Simulation summary

Within DFT (PBE), monoclinic C1 P4 Sr2 Zr1 (C2/m) is found to have a ⟨d⟩ from the P site to its 2 NNs of 2.361 Å.